First-principles data

MgPdF6 (#163) by r²SCAN => formation energy per atom -2.37 eV/atom